Simulation summary

1. C6H4Br2O2Se (space group Pc, monoclinic), external pressure of 1 GPa: MS-B86bl average electron effective mass 1.14 m_0
2. InAlPAs (space group I41md, tetragonal): MS2 density of states within about 0.2 eV of the Fermi energy 0.305 states/eV per atom
3. Hg3Zn3Se4Te2 (space group Cm), +1.6% biaxial strain in the (100) plane: SG4 average volume per atom 28 A^3/atom
4. K5PdAgO2 (space group P4/mmm, tetragonal), -1% [001] uniaxial strain: DFT-PBEsol strain energy 0.696 meV/atom, uniaxial stress (+ tensile, − compressive) -0.704 GPa
5. YScTl2Te4 (space group P2/m, monoclinic): DFT-PBEsol calculated band gap 0.0 eV
6. infinite-layer LaNiO2: DFT (LDA) density of states within about 0.2 eV of the Fermi energy 0.311 states/eV per atom, mean Fermi velocity ⟨vF⟩ 4.906 10⁵ m/s
7. HfPd6Ge6 (space group P6/mmm, hexagonal): DFT-PBEsol min. optical phonon freq. at Γ (imag. as negative) -91.17 1/cm
8. Ag4Cd2SnGeS8 (space group Pm, monoclinic), external pressure of 3 GPa: DFT (r2SCAN) orientationally averaged effective hole mass (harmonic average) 0.469 m_0